Compound, Space group, System, Theory, Theoretical band-gap energy [eV], observed
TiSn4S5Se5, Cm, "sheet, 2 layers", rVV10, 0.15, -
MnPdTe4, C2/m, "(010) surface, 6.0 Å thick film", PBEsol+DMFT, 0.00, -
Cs2CuAuI6, I4/mmm, "(100) surface, 12.1 Å film", HSE06, 1.41, -
AuAl, P4/nmm, "(110) surface, 10.0 Å film", r2SCAN, 0.00, "bulk AuAl (monoclinic B31, P21/m): band gap 0 eV (metallic, no gap)"
CaIr2RhAl4, R-3m, "(10-10) surface, 4.9 Å thick film", r2SCAN, 0.00, -
InAl3N4, R3m, -, HSEsol+SOC, 2.49, -
NaLiCuF6, P312, -, HSE06, 0.00, -
Ca2IrZn6, P-3m1, "(0001) surface, 11.9 Å thick film", r2SCAN, 0.00, -
GaAl3As2Sb2, P3m1, "(11-20) surface, 4.2 Å thick film", HSE06, 2.28, -
VPtGa, I4mm, "(100) surface, 9.7 Å thick film", HSE06, 0.00, -
YLuO3, R-3, "(0001) surface, 19.8 Å thick film", HSE06, 3.47, -
Lu2TaNbO8, C2, -, r2SCAN, 4.07, -